DFT results

crystal & space group & functional & remark & alloy formation enthalpy from the Cmcm parent compounds SrYCuSeTe$_{2}$ and SrYCuSTe$_{2}$ [meV atom⁻¹] \\
\hline
Sr2Y2Cu2SeSTe4 & Amm2 & rSCAN & doubtful: it includes the strain energy of another functional's geometry & 0.544 \\